Calculated properties

interstitial O near the interface of amorphous Al2O3 on amorphous InGaZnO4 (3.9 Å into the amorphous InGaZnO4 from interface 1, bonded to 1 Ga + 2 O at charge +2, bonded to 1 Ga + 2 In at charge -2) was studied in HSE06 hybrid DFT (remark: one site in one model; shallow levels aren't counted; its depth differs with its charge), where its thermodynamically stable charge state with E_F at the valence band maximum of amorphous InGaZnO4 equals 2 e and its thermodynamically stable charge state for E_F at the a-InGaZnO4 CBM equals -2 e.